Computed values

Crystal & System & Theory & Remark & Result \\
\hline
Al(CH$_3$)$_3$(ads) → Al(CH$_3$)$_2$(ads) + CH$_3$(ads) on CoAl(110) (Al/Co termination, Al precoverage 14.3 nm⁻²) & slab area 0.91 × 10⁻¹⁴ cm² per cell & optB88-vdW//rev-vdW-DF2 & this method puts whole depositions too far uphill; an adsorbed state may be short-lived; it may split as it lands & ΔE$_r$ (each adsorbed species calculated separately) -0.33 eV \\
CH$_3$NH_ad → CH$_3$N_ad + H_ad on the (010) facet of ScSi terminated by both Sc and Si (axis lengths c < a < b) & - & rev-vdW-DF2 & not checked against measurements & ΔE$_r$ (each adsorbed species calculated separately) 0.43 eV \\
conversion of C$_6$H$_6$* and O* to OH* and cyclic CCHCHCHCHCH* on iridium (100) & - & RPBE//rev-vdW-DF2 & not checked against measurements & ΔE$_r$ (each adsorbed species calculated separately) 0.64 eV \\
amorphous SiO$_2$ with a surface OH density of 4.1 nm⁻² & reaction (O)2Zr(NMe2)2* + H2O → (O)2Zr(NMe2)(OH)* + HNMe2 (co-reactant's ligand exchange; following O-H* + Zr(NMe2)4 → O-Zr(NMe2)3* + HNMe2 and then O-H* + O-Zr(NMe2)3* → (O)2Zr(NMe2)2* + HNMe2; the grafted Zr is bonded to two O and one OH of the surface), simulation box cross-sectional area: 1.45 nm2 & rev-vdW-DF2//r2SCAN+rVV10 & not checked against measurements; one patch of a glass that a learned potential made & net energy change from isolated reactants to isolated products -0.49 eV; reaction energy from separated reactants to separated products at the most favorable site found -0.59 eV; reaction energy ΔE from non-interacting reactants to adsorbed products, desorption not included -1.57 eV; ΔE for desorption of the volatile product 1.07 eV \\
non-crystalline GeO$_2$ & reaction Ge-O + NH3 → Ge-NH2 + H-O of one molecule with one Ge-O bond, for one representative 1.77 Å Ge–O bond, attacked Ge coordinated by 4 O, leaving O by 2 Ge, Ge–O–Ge angle 113° & r2SCAN on r2SCAN+rVV10 geometries & the same calculation in r2SCAN+rVV10 missed its lab check on reaction energies; a learned potential made the glass; other bonds change too; the attacked bond doesn't fully break & E(product) − E(empty glass) − E(free molecule) 0.53 eV \\
CH$_2$CN* dissociation to CHCN* + H* on the RuAl(110) surface exposing both Al and Ru & - & rev-vdW-DF2 & not checked against measurements & ΔE$_r$ (each adsorbed species calculated separately) 0.22 eV \\
O atom transfer from adsorbed MoO$_2$Br to the Si-terminated Mo$_5$Si$_3$(110) surface, leaving MoOBr* & - & rev-vdW-DF2 & this method puts whole depositions too far uphill & ΔE$_r$ (each adsorbed species calculated separately) -0.38 eV \\
the reaction Si3H8* → SiH3SiH2SiH2* + H* on Si-terminated CoSi2(111) precovered with 1.8 PF3 per nm² & 1.12 nm² cell & r2SCAN+rVV10//rev-vdW-DF2 & not checked against measurements & ΔE$_r$ (each adsorbed species calculated separately) -1.24 eV \\
the reaction Si(CH3)(N(C(CH3)(NCH3))(CH3))* → SiN(C(CH3)(NCH3))(CH3)* + CH3* on Ni(111) & - & optB88-vdW//rev-vdW-DF2 & not checked against measurements & ΔE$_r$ (each adsorbed species calculated separately) 0.48 eV \\
reaction Ni(tmeda)* → Ni* + tmeda* on Al-terminated NiAl(100) & tmeda: tetramethylethylenediamine & RPBE//rev-vdW-DF2 & this method puts whole depositions too far uphill & ΔE$_r$ (each adsorbed species calculated separately) 0.28 eV \\
cyclo[CH$_2$CH$_2$CH$_2$CH$_2$CH$_2$CH$_2$CH$_2$CH$_2$](ads) → cyclo[CH$_2$CH$_2$CH$_2$CH$_2$CH$_2$CH$_2$CH$_2$CH](ads) + H(ads) over Al/Cu-terminated θ-CuAl$_2$(101) & - & RPBE//rev-vdW-DF2 & not checked against measurements & ΔE$_r$ (each adsorbed species calculated separately) 0.47 eV \\
SiH$_2$CH$_3$* dissociation to CH$_3$* and SiH$_2$* on the Si termination of ZrSi$_2$(021) (c < a < b setting) & - & rev-vdW-DF2 & not checked against measurements & ΔE$_r$ (each adsorbed species calculated separately) -0.21 eV \\
Si$_{0.5}$Ge$_{0.5}$(100)-(2×1) slab with every dimer atom bonded to a single F & etch step F(g) → F (on the site's own Ge), with the surface's Ge-F parted, and Si-F formed (the first reaction of F• near the Ge-Si back bond of (*Si)GeF3; once the site has reacted with 2 F2), site with one Ge atom initially bonded to three F (1.70, 1.74, 1.75 Å) and one Si (2.38 Å), 1.22 nm² surface cell & RPBE//r2SCAN+rVV10 & not checked against measurements; its electronic state is in doubt; one random arrangement of the alloy & reaction energy with the separated reactants as the zero of energy -3.35 eV \\
reaction Ta((CH3)3CN)(N(CH3)2)3* → Ta(N(CH3)2)3* + (CH3)3CN* on N-terminated ε-TaN(10-11) & - & rev-vdW-DF2 & this method puts whole depositions too far uphill & ΔE$_r$ (each adsorbed species calculated separately) -1.48 eV \\
the reaction Rh(EtCp)(cod)* → Rh(cyclo[CCH2CH2CHCHCH2CH2CH])(EtCp)* + H* on Rh(100) & cod: 1,5-cyclooctadiene & RPBE//rev-vdW-DF2 & this method puts whole depositions too far uphill; an adsorbed state has a lower form, perhaps behind a barrier; an adsorbate's ring lies on the surface, and has nearly left its metal & ΔE$_r$ (each adsorbed species calculated separately) -0.84 eV \\
non-crystalline HfSiO$_4$ & reaction Hf-O + HBr → Hf-Br + H-O of one molecule with one Hf-O bond, attack at the Hf of one HfO6 unit, on a typical 2.11 Å bond whose leaving O is linked to 1 Si and 2 Hf at 92° and 135° to it & PBE0-D3(BJ) on r2SCAN+rVV10 geometries & the same calculation in r2SCAN+rVV10 missed its lab check on reaction energies; a learned potential made the glass; other bonds change too; the search is unsure in glasses with a metal; the attacked bond doesn't fully break & E(product) − E(empty glass) − E(free molecule) 1.06 eV \\
SiF$_3$I(ads) → SiF$_3$(ads) + I(ads) on HfSi(210) (Si termination, b < c < a setting) & - & r2SCAN+rVV10//rev-vdW-DF2 & not checked against measurements & ΔE$_r$ (each adsorbed species calculated separately) -1.43 eV \\
chlorine-terminated Ge(001)-2×1 surface & reaction Ge2H6(g) + Cl* → GeH3* + GeH3Cl(g) (exchange with a surface group; the two bonds swap partners) at a surface Sn atom next to Ge, slab model with a 2.56 nm² lateral cell & ωB97M-V//r2SCAN+rVV10 & not checked against measurements; other bonds change too & E(separated products) − E(separated reactants) -0.44 eV; product-complex energy relative to the separated reactants (products adsorbed, not yet desorbed) -0.74 eV; energy cost of desorbing the gaseous product from the surface 0.30 eV \\
the reaction H2* + Cl* → HCl* + H* on Al/Sc-terminated Al3Sc(111) precovered with 8.6 Cl per nm² & 1.16 nm² cell & r2SCAN+rVV10//rev-vdW-DF2 & not checked against measurements & ΔE$_r$ (each adsorbed species calculated separately) 0.88 eV \\
*CH$_3$N(C)CHCHO → *CH$_3$N(C)CHCO + *H over Co(0001) & - & optB88-vdW//rev-vdW-DF2 & not checked against measurements & ΔE$_r$ (each adsorbed species calculated separately) -0.02 eV \\
amorphous SiO2 with one OH group to six Si (modelled as Si36O75H6) & reaction Si-OH + H2S → Si-SH + H2O of one molecule with one Si-OH bond, lowest found in a search over such bonds & PBE0-D3(BJ) on r2SCAN+rVV10 geometries & the same calculation in r2SCAN+rVV10 missed its lab check on reaction energies; the glass is a bond-switching model & E$_{products}$ − E$_{reactants}$ (free molecule and empty glass as reactants, byproduct removed to the gas phase) 0.40 eV \\
the reaction HCN* → CH* + N* on Si-terminated tetragonal WSi2(112) precovered with 12.1 N per nm² & 1.24 nm² cell & RPBE//rev-vdW-DF2 & not checked against measurements; the surface itself rearranges; the layer rearranges into a lower form than its reference; the layer rearranges into a higher form than its reference, and a lower one may exist; the layer has a lower arrangement that the search missed; may include a further rebuilding of the surface & ΔE$_r$ (each adsorbed species calculated separately) 0.09 eV \\
reaction AlFI* → AlI* + F* on Al-terminated D023-ZrAl$_3$(110) & - & optB88-vdW//rev-vdW-DF2 & this method puts whole depositions too far uphill & ΔE$_r$ (each adsorbed species calculated separately) 0.26 eV \\
elementary step SiBr(CH$_3$)$_3$* + * → SiBr(CH$_3$)$_2$* + CH$_3$* on W(110) & - & RPBE//rev-vdW-DF2 & not checked against measurements & ΔE$_r$ (each adsorbed species calculated separately) 1.54 eV \\